DFT results

Task: estimate the B3LYP-D4/C-PCM result for the first transition state in the aqueous cleavage of the In-As bond of In(OH)2(H2O)-AsH2 (a cluster model of InAs) by acid hydrolysis with H3O⁺ (4 further explicit waters, etchant at 1 mol/L, hydrolysis; at this point: 3 H transfers).
Answer: internuclear distance of the scissile In–As bond to the leaving group 2.590 angstrom and absolute value of the imaginary frequency 1074 cm⁻¹